Calculated properties

| compound | space group | functional | maximum atom-resolved spin moment [μB] |
|---|---|---|---|
| SrFe2HfO6 | R32, #155 | r²SCAN | 4.135 |
| CsNa3Mn2F12 | P-4m2, #115 | PBE+U | 2.970 |
| Na2BaV4O12 | P4/mmm, #123 | r²SCAN | 0.000 |
| Na3IrNi2O6 | C2/m | PBE+U | 1.740 |